Calculations on AuZr(1 1 0) [No. 129] (thickness t = 12.4 Å) with r2SCAN yield a WF of 4.3 eV. With HISS, we obtain for MoO$_{6}$Sc$_{2}$(0 0 1) [No. 136] (thickness t = 18.5 Å) a calculated band gap E$_{g}$ of 3.7 eV.